Simulation summary

Al(OH)₂(H₂O)–NHAl(OH)₂(H₂O) + H2O (aqueous Al–N cleavage, AlN cluster model), hydrolysis in pure water, 3 additional explicit water molecules
functional: ωB97M-V/SMD//B3LYP-D4
remark: this method missed its lab check; the metal has fewer neighbors than in many solids, so may react far more easily than its film; the metal may hold too few waters; ωB97M-V's barriers on metals are below measured ones; forms with a further bridge, which can be much lower, were left out
gas-phase electronic part of the Gibbs energy barrier at 25 °C: 49.0 kJ/mol
continuum solvation part of the Gibbs energy barrier at 25 °C: 15.2 kJ/mol
zero-point part of the Gibbs energy barrier at 25 °C: -6.2 kJ/mol
thermal enthalpy part of the Gibbs energy barrier at 25 °C: -2.7 kJ/mol
entropic (-TΔS) part of the Gibbs energy barrier at 25 °C: 6.1 kJ/mol

aqueous Si–Si hydrolysis of the silicon model cluster Si(SiH₃)₃–SiH₃, model with 3 extra explicit waters, reacting directly in pure water without forming an adduct
functional: ωB97M-V/SMD//B3LYP-D4
remark: this method missed its lab check
gas-phase electronic part of the Gibbs energy barrier at 25 °C: 194.3 kJ/mol
continuum solvation part of the Gibbs energy barrier at 25 °C: -78.2 kJ/mol
zero-point part of the Gibbs energy barrier at 25 °C: -3.3 kJ/mol
thermal enthalpy part of the Gibbs energy barrier at 25 °C: 1.3 kJ/mol
entropic (-TΔS) part of the Gibbs energy barrier at 25 °C: 41.3 kJ/mol

the aqueous cleavage of the Si-O bond of SiF2-O in the ring SiF2O(SiH2O)2 (a cluster model of strained SiO2) by water (helped by H3PO4), 3 further explicit waters, etchant at 1 mol/L, associative path
functional: ωB97M-V/SMD//B3LYP-D4
remark: this method missed its lab check
gas-phase electronic part of the Gibbs energy barrier at 25 °C: -66.8 kJ/mol
continuum solvation part of the Gibbs energy barrier at 25 °C: 47.6 kJ/mol
zero-point part of the Gibbs energy barrier at 25 °C: 10.0 kJ/mol
thermal enthalpy part of the Gibbs energy barrier at 25 °C: -2.0 kJ/mol
entropic (-TΔS) part of the Gibbs energy barrier at 25 °C: 61.2 kJ/mol

the aqueous cleavage of the Si-O bond of Si(OH)2-O in the ring Si(OH)2O(SiH2O)3 (a cluster model of SiO2) by HF2⁻, 3 further explicit waters, etchant at 1 mol/L, associative path
functional: ωB97M-V/SMD//B3LYP-D4
remark: this method missed its lab check
gas-phase electronic part of the Gibbs energy barrier at 25 °C: -114.7 kJ/mol
continuum solvation part of the Gibbs energy barrier at 25 °C: 78.6 kJ/mol
zero-point part of the Gibbs energy barrier at 25 °C: 15.0 kJ/mol
thermal enthalpy part of the Gibbs energy barrier at 25 °C: -2.5 kJ/mol
entropic (-TΔS) part of the Gibbs energy barrier at 25 °C: 62.3 kJ/mol